| Compound | Space group | Case | Method | Remark | Result | lab value |
|---|---|---|---|---|---|---|
| Al2InN3 | No. 9 | -0.75% isotropic strain within the (001) plane | PBE | - | hole mass (harmonic mean over directions) 0.742 m_e | - |
| ZnSn3O4 | No. 160 | at 2 GPa | LDA | - | hole mass (harmonic mean over directions) 1.161 m_e | - |
| RhNa4O4 | No. 87 | - | PBE | doubtful | hole mass (harmonic mean over directions) 4.390 m_e | - |
| Ga7AlP8 | P3m1 | -3% biaxial strain in the (0001) plane | revPBE | - | hole mass (harmonic mean over directions) 0.276 m_e; energy relative to the unstrained cell 23.32 meV/atom; mean in-plane stress, positive in tension -6.006 GPa | - |
| KBiTi2O6 | C2/m | on the lattice of KBiZr2O6 | PBE | - | hole mass (harmonic mean over directions) 0.745 m_e | - |
| ZrSiC2 | No. 156 | - | SCAN | doubtful | hole mass (harmonic mean over directions) 0.426 m_e | - |
| Sn3Ge3Si6N16 | No. 1 | (010) plane strained biaxially by -2.25%, remaining dimensions unchanged | r²SCAN | doubtful | hole mass (harmonic mean over directions) 1.631 m_e | - |
| TaNb2VO10 | Pm | - | RPBE | - | hole mass (harmonic mean over directions) 2.645 m_e | - |
| Zn2PbMgTe4 | No. 115 | - | PBE+D3 | - | hole mass (harmonic mean over directions) 0.695 m_e | - |
| cadmium(II) sulfide | No. 186 | - | PBEsol | - | hole mass (harmonic mean over directions) 0.321 m_e | CdS (phase not stated): hole mass 0.81 m_e (1.7 K, cyclotron resonance) |
| HgZn2SeTe2 | I-4m2 | - | LDA | doubtful: the gap is so narrow that the bands may be inverted | hole mass (harmonic mean over directions) 0.062 m_e | - |
| beta-tin(II) selenide | - | (010) plane strained biaxially by +1.5%, remaining dimensions unchanged | LAK | - | hole mass (harmonic mean over directions) 0.135 m_e | unstrained SnSe (orthorhombic, distorted NaCl, Pnma): hole mass 0.15 m_e |